- BaSr2Ag in Pnma, No. 62: r2SCAN mass density 3.83 g cm⁻³, energy relative to competing phases 18 meV atom⁻¹, energy of cohesion 2.26 eV/atom, density of states at the Fermi energy 0.75 per eV per atom